harmonic transition-state theory on RPBE//rev-vdW-DF2 predicts that the reaction Co(tmeda)* → Co* + tmeda* on Si-terminated CoSi2(111) precovered with 2.7 Co per nm² (1.12 nm² cell, tmeda: tetramethylethylenediamine) (remark: the barrier may be far too high, as the path may not begin at the reactant's lowest pose) has a log₁₀ of the forward rate constant kf (s⁻¹) at 200 °C of 2.2, a log₁₀ of the forward rate constant kf (s⁻¹) at 300 °C of 4.2, a log₁₀ of the forward rate constant kf (s⁻¹) at 400 °C of 5.6 and a log₁₀(k_−1/s⁻¹), reverse step, per site with θ = 1 for each reacting adsorbate, T = 300 °C of 4.1. r2SCAN+rVV10 predicts that a substrate-free HfO₂ film with a thickness of 6 cation layers, cut parallel to the (001) plane of the polar Pca21 crystal (polar axis c, with 3 H2O taken up on each face per 26 Å² cell, faces named by its polarization as cut) (remark: not checked against measurements; the film left that phase as it relaxed, and what it became depends on the search) has a mean Bader charge of H2O bound to no cations (at the polarization's negative face) of 0.02 e. transition-state theory on ωB97M-V//r2SCAN+rVV10 predicts that the reaction [C2H3O2]* + Ru(EtCp)(NC4H4) → EtCp* + [C2H3O2]Ru(NC4H4) (Ru(EtCp)(NC4H4) = (ethylcyclopentadienyl)(pyrrolyl)ruthenium) at a full inhibitor layer of acetic acid (bound by AcOH + NH2* → C2H3O2* + NH3; 4.3 per nm²) on amorphous Si₃N₄ with 4.3×10¹⁴ cm⁻² NH₂ and 4.3×10¹⁴ cm⁻² NH (1.16 nm² cell, gas at 10 Pa) (remark: not checked against measurements; from a constrained structure, not a true saddle; its edge-sharing tetrahedra may be unusually reactive; one patch of a glass that a learned potential made; the final products' energy is unknown; the slab has a lower form; with estimated vibrations) has a log₁₀ of the net reaction rate per surface site (s⁻¹) at 150 °C, side reactions ignored of -57.8, a log₁₀ of the net reaction rate per surface site (s⁻¹) at 250 °C, side reactions ignored of -47.1 and a log₁₀ of the net reaction rate per surface site (s⁻¹) at 350 °C, side reactions ignored of -39.8. optB88-vdW//rev-vdW-DF2 predicts that SiClI2 adsorbed on Si-terminated Mo3Si(110) (remark: the same calculation in rev-vdW-DF2 missed its lab check) has an E_f (vs. HCl(g), SiH₄(g), HI(g), H₂(g)) of -4.36 eV. ωB97M-V//ωB97X-D3(BJ) predicts that the fragmentation of gas-phase BH(NH₃)⁺ to NH₃⁺ and neutral BH (remark: not checked against measurements) has a fragmentation energy at 0 K of 4.55 eV. r2SCAN+rVV10 gives the etch step *AlF3 + HF(g) → *AlF3-F + H (on 1 O) (HF splitting its H-F bond) on fluorinated α-Al2O3(0001), with 15.3 bridging F per nm² (1.37 nm² cell) a ZPE correction to the activation energy from the adsorbed state of -0.04 eV, a zero-point energy correction to the TS energy with respect to the isolated reactants of 0.00 eV and a ΔZPE for reactant adsorption of 0.04 eV. r2SCAN on r2SCAN+rVV10 geometries predicts that Gd in place of Hf paired with a vacancy of O at the 180° domain wall on (010) in polar orthorhombic (Pca21) Hf0.5Zr0.5O2 (with the tetragonal pattern kept and the polar layers in register, cations ordered in planes that alternate along c, charge +1, defect at (0, 0, 0) and (0.25, -0.25, 0.25) of the non-polar parent's cell, 3-fold O site, one defect per 53 Å² of wall, wall moving with oxygen staying in its cation tetrahedron) (remark: not checked against measurements; the wall slides freely from some places; a well on the path isn't counted; uncorrected for its images' field, which can attract the wall) has a ΔE_barrier for the DW to pass the defect, overall, easier direction of 0.669 eV and a highest overall energy barrier for domain-wall motion past the defect in the harder direction of 0.789 eV. ωB97M-V//ωB97X-D3(BJ) gives the gas-phase dissociation TeH(tBu)⁺ → TeH⁺ + tBu (remark: not checked against measurements) a fragmentation energy at 0 K of 3.04 eV. DFT (LDA) predicts that polar orthorhombic (Pca21) ZrO2 with Sc on 12.5% of the cation sites and compensating vacancies on 3.12% of the O sites (stress-free, one quasi-random Zr28Sc4O62 cell) (remark: not checked against measurements; the polar phase is strongly distorted) has a calculated energy band gap (counting any defect levels) of 3.7 eV. r2SCAN-D4//PBE0-D3(BJ) gives the gas-phase reaction Ru(dmpd)2 + NH3 → Ru(dmpd)(NH2) + Hdmpd (dmpd: 2,4-dimethylpentadienyl) (remark: not checked against measurements; the saddle lies below the separated products; the barrier from the reactants' complex may be much higher) a ΔH‡ (298 K), one step, relative to separated reactants of 43.8 kJ mol⁻¹. DFT-r2SCAN predicts that O_i in a-In-Zn-O (In:Zn = 1:3) (at a site where it rests at charge 0 as a peroxide ion, with O bonded to Zn at 2.08 Å, In at 2.27 Å, and O bonded to Zn at 2.02 Å, Zn at 2.02 Å, Zn at 2.05 Å) (remark: a learned potential made the glass; not checked against measurements, and a related check on crystals missed; the RPA puts such levels lower in energy; one site in one model; includes a lasting rearrangement of the glass) has a (0/2−) transition level below the conduction band of 0.44 eV. RPBE predicts that a near-interface Si dangling bond with three Si back-bonds at Al₂O₃/Si(001) (0.5 Å into the Si from interface 2, the lower (001) face of Si against Al2O3, total charge 0, reaction: Si• + HF → Si-F + H) (remark: one path at one site in one model; the released atom ends up bonded, not free; an end point may not be fully relaxed; not checked against measurements) has an initial-state energy, EIS, with the lone neutral dangling bond and HF in the gas phase as the energy zero of 0.10 eV and an E(separated products) − E(separated reactants) of 0.35 eV. DFT-PBEsol predicts that a single Cu adatom at a B step (with a triangular microfacet), with Ru in every second site of its edge, of Cu(111) (remark: the same calculation in r2SCAN+rVV10 missed its lab check on metal adatoms; the added element's arrangement is assumed) has an adsorption energy at the base of the step, with respect to an isolated atom (negative means binding) of -3.950 eV. ωB97M-V//r2SCAN+rVV10 gives the reaction Si3H8(g) + H* → SiH3* + Si2H6(g) (exchange with a surface group; the molecule's Si atom gives one of its own H atoms to the leaving group, and takes the surface's) at a surface Si atom on biaxially strained H-covered Si(001)-(2×1), ε = −1.5% (2.29 nm² cell) (remark: not checked against measurements; a higher saddle may lie on the way) a forward reaction barrier from the adsorbed state of 2.04 eV, a TS energy vs. separated reactants of 1.45 eV, a barrier for the back reaction of the adsorbed products of 2.13 eV and an overall activation energy, largest rise from any state to a later one, with desorption included of 2.04 eV. HSE06 (partly with r2SCAN force constants) + T-matrix and Boltzmann transport predicts that O(C) in β-carborundum (charge +2, no free-carrier scattering, 1e20 defects/cm³) (remark: the same calculation in r2SCAN missed its lab check on dopants that give free carriers) has an average inverse relaxation time for phonon-defect scattering at 2 THz (mass term only) of 0.0013 ns⁻¹, an average inverse relaxation time for phonon-defect scattering at 3 THz (mass term only) of 0.0070 ns⁻¹, an average inverse relaxation time for phonon-defect scattering at 4 THz (mass term only) of 0.024 ns⁻¹, an average inverse relaxation time for phonon-defect scattering at 6 THz (mass term only) of 0.15 ns⁻¹, an average inverse relaxation time for phonon-defect scattering at 8 THz (mass term only) of 0.69 ns⁻¹ and an average inverse relaxation time for phonon-defect scattering at 12 THz (mass term only) of 0.90 ns⁻¹. ωB97M-V//ωB97X-D3(BJ) predicts that the bimolecular gas-phase exchange RuCl₄ + AlH₃ → RuHCl₃ + AlH₂Cl (remark: not checked against measurements; a ground state's spin is unsure) has an enthalpy of reaction at 298 K of -149.7 kJ mol⁻¹, a reaction Gibbs energy ΔrG at 100 °C and 1 bar of -158.7 kJ mol⁻¹, a reaction Gibbs energy ΔrG at 200 °C and 1 bar of -161.5 kJ mol⁻¹, a reaction Gibbs energy ΔrG at 300 °C and 1 bar of -164.4 kJ mol⁻¹ and a reaction Gibbs energy ΔrG at 400 °C and 1 bar of -167.3 kJ mol⁻¹. harmonic transition-state theory on r2SCAN+rVV10//rev-vdW-DF2 gives the elementary step CH₂C(C)CH* + * → CH₂CC* + CH* on Al-terminated RuAl(100) (remark: the same calculation in rev-vdW-DF2 missed its lab check on barriers) a log₁₀ of the forward rate constant kf (s⁻¹) at 200 °C of 2.0, a log₁₀ of the forward rate constant kf (s⁻¹) at 300 °C of 4.1, a log₁₀ of the forward rate constant kf (s⁻¹) at 400 °C of 5.7 and a log₁₀(k_−1/s⁻¹), reverse step, per site with θ = 1 for each reacting adsorbate, T = 300 °C of 4.6. r2SCAN+rVV10 predicts that Mg-doped m-ZrO₂ (P21/c), 3.12 cat% Mg, with 1.56% compensating O vacancies (clamped to the polar phase's (111) plane at +3% biaxial strain, in its own lowest orientation, one quasi-random Zr31MgO63 cell) has a cell volume per cation of 34.37 Å^3 and a mean in-plane stress (tensile positive) of 0.5 GPa. DFT-HSE06 predicts that C on O's site next to C on O's site in beta-Ga2O3 in C2/m (in its lowest form at each charge) (remark: the supercell may bias an open shell's anisotropy; not checked against measurements) has an E_f(strained) − E_f(unstrained) for q = -1 at EF = E_VBM, hydrostatic ΔV/V0 = -1.5% of 142 meV, an E_f(strained) − E_f(unstrained) for q = -1 at EF = E_VBM, hydrostatic ΔV/V0 = +1.5% of -139 meV, an E_form(ε_biax = -2%) − E_form(ε_biax = 0), (001) plane, q = -1, EF = EV of 511 meV, an E_form(ε_biax = +2%) − E_form(ε_biax = 0), (001) plane, q = -1, EF = EV of -588 meV, a strain-induced shift in formation energy for charge state q = -1 with EF at the valence band maximum, uniaxial stress along [100], ε = -1% of 99 meV and a strain-induced shift in formation energy for charge state q = -1 with EF at the valence band maximum, uniaxial stress along [100], ε = +1% of -92 meV. DD-PBE0 predicts that O₂ as a molecular interstitial in a low-density model of amorphous InGaZnO₄ at 5.53 g/cm³ (at a site beside a void where it rests at charge 0 as a triplet O2 molecule, with O bonded to no metal, and O bonded to no metal) (remark: a learned potential made the glass; not checked against measurements, and a related check on crystals missed; one site in one model; includes a lasting rearrangement of the glass) has a correlation energy U of 0.80 eV. harmonic transition-state theory on RPBE//rev-vdW-DF2 gives *TaCl₅ + *AlH₃ → *AlH₃Cl + *TaCl₄ on Al-terminated Al₃Ta(110) a log10 of the forward rate constant in s⁻¹ at 200 °C, per site at unit coverages of 5.8, a log10 of the forward rate constant in s⁻¹ at 300 °C, per site at unit coverages of 7.0 and a log10 of the forward rate constant in s⁻¹ at 400 °C, per site at unit coverages of 7.8. r2SCAN+rVV10 gives a substrate-free ZrO₂ film with a thickness of 8 cation layers, cut parallel to the (101) plane of the polar Pca21 crystal (polar axis c, with 1 × (3 O replaced by 2 N) on each face per 37 Å² cell, faces named by its polarization as cut) (remark: not checked against measurements; the film left that phase as it relaxed, and what it became depends on the search) an excess stress per surface in the direction of the 5.06 Å cell edge (positive values tensile) of -4.17 N/m, a half the slab's total excess 2D stress perpendicular to the 5.06 Å lattice vector (tensile positive) of 3.72 N/m and an absolute excess shear stress per surface along the 5.06 Å lattice vector of 0.13 N/m. DD-r2SCAN predicts that Hf(Sn) in rutile stannic oxide in P4₂/mnm (in its lowest form at each charge) (remark: not checked against measurements) has a defect relaxation volume for q = 0 of 2.2 Å^3, a dE_f/dε for biaxial strain in the (001) plane, tension positive, q = 0 of -35 meV/% and a formation energy change per unit tensile strain under [100] uniaxial stress, defect charge 0 of -7 meV/%. RPBE on rescaled rev-vdW-DF2 geometries predicts that subsurface interstitial O under the Ni-terminated δ-Ni2Si(100) surface (axes b < a < c, the most weakly bound atom of an adsorbed layer of 9.6 O atoms/nm² (5 per cell), with the others left on the surface, most stable site up to 2.15 Å deep) (remark: the same calculation in rev-vdW-DF2 missed its lab check on pure metals; a host atom moved far off its site; metastable, as a structure with a displaced host atom lies lower; reference state: metastable, as a structure with another adatom moved lies lower) has an energy difference ΔE with respect to O at the surface adsorption site of 0.84 eV. DFT (LDA) predicts that a rutile TiO₂ supercell (12 formula units) containing 1 oxygen vacancy and 2 In substituting for Ti (lowest arrangement found, stress-free, space group Pm, the ideal rutile cell's axes a ≤ b) (remark: not checked against measurements; the rutile cell can't hold a distortion that may lower it) has a lattice constant a of 4.602 Å, a cell parameter along the b axis of 4.602 Å, a length of lattice vector c of 3.012 Å, a V per formula unit of 31.87 Å^3 and a largest cell-angle deviation Δθ_max from 90° of 2.3 °. ωB97M(2)//PBE0-D3(BJ) predicts that the gas-phase reaction InH2(NiPr2) → InH2 + NiPr2 (remark: not checked against measurements) has a bond dissociation enthalpy, ΔH_298 of 271.7 kJ mol⁻¹. PBE0-D3(BJ)//ωB97X-D3(BJ) gives the gas-phase ion-pair formation e⁻ + Mo(PhEt) → Mo⁻ + PhEt⁺ + e⁻ (PhEt: ethylbenzene) (remark: not checked against measurements) a 0 K thermochemical limit for the reaction of 9.15 eV. scalar-relativistic r2SCAN gives the isolated neutral Cl–Ga diatomic system (lowest electronic state found, relative to the separate atoms) (remark: not checked against measurements) an interaction energy at a separation of 0.2 Å of 9906.5 eV, an interaction energy at a separation of 0.25 Å of 6137.2 eV, an interaction energy at a separation of 0.3 Å of 3954.3 eV, an interaction energy at a separation of 0.35 Å of 2668.5 eV, an interaction energy at a separation of 0.4 Å of 1882.7 eV and an interaction energy at a separation of 0.45 Å of 1378.4 eV. r2SCAN+rVV10 predicts that Si(nPr)Cl3 adsorbed on Co(0001), with a full layer of H in fcc hollows (coverage 1.19 per nm², intact) has a net QTAIM charge of the adsorbate of -0.02 e, a ΔWF on adsorption of 0.12 eV and a magnitude of the net Hirshfeld spin moment on the adsorbate of 0.00 μ_B. DFT-r2SCAN gives W (wolfram) in Im3̄m (in compression along [110], other stresses relaxed) a lateral strain normal to both the load axis and [001] at 11.2% axial compression of 3.5 %, a lateral strain normal to both the load axis and [001] at 12% axial compression of 3.7 %, a lateral strain normal to both the load axis and [001] at 12.5% axial compression of 3.7 %, a lateral strain normal to both the load axis and [001] at 13% axial compression of 3.8 % and a lateral strain normal to both the load axis and [001] at 14% axial compression of 3.7 %. DFT-r2SCAN predicts that Ir on Cu's site in theta-CuAl2 in I4/mcm (remark: not checked against measurements) has an algebraically smallest eigenvalue of Pij, the elastic dipole tensor (positive if the crystal expands) of 3.0 eV, a middle principal value of the elastic dipole tensor Pij (positive = expands the crystal) of 3.0 eV and an elastic dipole tensor, max. principal value (> 0 for expansion) of 3.3 eV. ωB97M-V/C-PCM//B3LYP-D4 with no outer waters predicts that the aqueous equilibrium [Ru(H2O)6]³⁺ + I⁻ ⇌ [RuI(H2O)5]²⁺ + H2O (remark: the same calculation in ωB97M-V/SMD missed its lab check) has a base-10 logarithm of the binding constant K at 25 °C of 13.6.